* bare Mo(110) surface, ordered monolayer of the carboxylic acid C7H6O2 (R-COOH → RCOO* + ½ H2, R = phenyl), 3.58 molecules/nm², 1 per cell: rev-vdW-DF2 (remark: this kind of calculation missed its lab check; such changes were mostly too negative; a carboxylate has bent over, and binds through its carbon too) overlayer-induced change in work function ΔW -0.80 eV
* bare Cu(111) surface, ordered monolayer of the phosphonic acid C4H11O3P (R-PO(OH)2 → RPO3* + H2, R = butyl), 3.64 molecules/nm², 1 per cell: r2SCAN+rVV10 on rev-vdW-DF2 geometries (remark: this kind of calculation missed its lab check; such changes were mostly too negative) overlayer-induced change in work function ΔW -0.73 eV
* bare rutile TiO2(110), ordered monolayer of the phosphonic acid C8H19O3P (R-PO(OH)2 → RPO3H* + H*, R = octyl, H* on a surface anion), 5.23 molecules per nm², 2 per cell: r2SCAN+rVV10 on rev-vdW-DF2 geometries (remark: this kind of calculation missed its lab check; sensitive to the slab's thickness; such changes were mostly too negative; not every molecule is bonded to the surface; protons moved, so the layer isn't quite the equation's product) work function shift relative to the uncoated surface, from the vacuum potential step in the absence of band bending -1.13 eV
* pristine (0001) face of the α polymorph of Al2O3, ordered monolayer of the alcohol C4H10O (R-OH → RO* + H*, R = butyl, H* on a surface anion), 2.56 molecules/nm², 1 per cell: rev-vdW-DF2 (remark: this kind of calculation missed its lab check; such changes were mostly too negative) work function shift relative to the uncoated surface, from the vacuum potential step in the absence of band bending -0.55 eV
* clean (001) surface of monoclinic HfO2, ordered monolayer of the amine C6H7N (R-NH2 → RNH2*, R = phenyl), 2.53 molecules/nm², 2 per cell: BEEF-vdW on rev-vdW-DF2 geometries (remark: this kind of calculation missed its lab check; such changes were mostly too negative; includes a rearrangement of the surface) work function shift relative to the uncoated surface, from the vacuum potential step in the absence of band bending -1.48 eV
* bare W(110) surface, ordered monolayer of the carboxylic acid C12H24O3 (R-COOH → RCOO* + ½ H2, R = 11-hydroxyundecyl), 3.54 molecules/nm², 1 per cell: rev-vdW-DF2 (remark: this kind of calculation missed its lab check; such changes were mostly too negative; a carboxylate has bent over, and binds through its carbon too) overlayer-induced change in work function ΔW -1.73 eV
* bare Ru(0001) surface, ordered monolayer of the phosphonic acid C11H26NO3P (R-PO(OH)2 → RPO3H* + ½ H2, R = 11-aminoundecyl), 4.54 molecules/nm², 2 per cell: optB88-vdW on rev-vdW-DF2 geometries (remark: this kind of calculation missed its lab check; such changes were mostly too negative; noisy by about 0.05 eV) overlayer-induced change in work function ΔW -2.95 eV
* α-cristobalite SiO2(101) (4.9 single silanols/nm²), ordered monolayer of the aminosilane C6H17NSi (O-H* + R-SiMe2(NMe2) → O-SiMe2R* + HNMe2, R = ethyl), 2.45 molecules/nm², 2 per cell: r2SCAN+rVV10 on rev-vdW-DF2 geometries (remark: this kind of calculation missed its lab check; such changes were mostly too negative) work function shift relative to the uncoated surface, from the vacuum potential step in the absence of band bending -0.81 eV
* bare Co(0001) surface, ordered monolayer of the alcohol C4H10O (R-OH → RO* + ½ H2, R = butyl), 5.44 molecules/nm², 2 per cell: optB88-vdW on rev-vdW-DF2 geometries (remark: this kind of calculation missed its lab check; such changes were mostly too negative; noisy by about 0.05 eV) overlayer-induced change in work function ΔW -1.96 eV
* bare monoclinic WO3(001), ordered monolayer of the thiol C4H10S (R-SH → RS* + H*, R = butyl, H* on a surface anion), 1.84 molecules per nm², 1 per cell: rev-vdW-DF2 (remark: this kind of calculation missed its lab check; such changes were mostly too negative; protons moved, so the layer isn't quite the equation's product) work function shift relative to the uncoated surface, from the vacuum potential step in the absence of band bending -1.34 eV
* bare Cu2O(111), ordered monolayer of the phosphonic acid C11H23O3P (R-PO(OH)2 → RPO3H* + H*, R = undec-10-enyl, H* on a surface anion), 4.84 molecules per nm², 3 per cell: optB88-vdW on rev-vdW-DF2 geometries (remark: this kind of calculation missed its lab check; such changes were mostly too negative; a non-stoichiometric surface may be more stable; not every molecule is bonded to the surface; protons moved, so the layer isn't quite the equation's product; includes a rearrangement of the surface) work function shift relative to the uncoated surface, from the vacuum potential step in the absence of band bending -0.80 eV
* bare Au(111) surface, ordered monolayer of the thiol C12H26S (R-SH → RS* + ½ H2, R = dodecyl), 5.49 molecules/nm², 2 per cell: optB88-vdW on rev-vdW-DF2 geometries (remark: this kind of calculation missed its lab check; without the metal adatoms that real thiolates bind; such changes were mostly too negative; noisy by about 0.05 eV; without the herringbone reconstruction) overlayer-induced change in work function ΔW -1.08 eV
* clean (-111) surface of monoclinic ZrO2, ordered monolayer of the alcohol C12H26O (R-OH → RO* + H*, R = dodecyl, H* on a surface anion), 4.51 molecules/nm², 2 per cell: r2SCAN+rVV10 on rev-vdW-DF2 geometries (remark: this kind of calculation missed its lab check; such changes were mostly too negative; protons moved, so the layer isn't quite the equation's product) work function shift relative to the uncoated surface, from the vacuum potential step in the absence of band bending -1.43 eV
* bare Ag(111) surface, ordered monolayer of the phosphonic acid C8H19O3P (R-PO(OH)2 → RPO3H* + ½ H2, R = octyl), 3.97 molecules/nm², 2 per cell: rev-vdW-DF2 (remark: this kind of calculation missed its lab check; such changes were mostly too negative) overlayer-induced change in work function ΔW -0.55 eV
* bare Rh(111) surface, ordered monolayer of the thiol C8H18S (R-SH → RS* + ½ H2, R = octyl), 5.36 molecules/nm², 1 per cell: optB88-vdW on rev-vdW-DF2 geometries (remark: this kind of calculation missed its lab check; such changes were mostly too negative; noisy by about 0.05 eV) overlayer-induced change in work function ΔW -1.94 eV
* bare Ta(110) surface, ordered monolayer of the phosphonic acid C6H7O3P (R-PO(OH)2 → RPO3H* + ½ H2, R = phenyl), 3.72 molecules/nm², 2 per cell: rev-vdW-DF2 (remark: this kind of calculation missed its lab check; such changes were mostly too negative) overlayer-induced change in work function ΔW -2.63 eV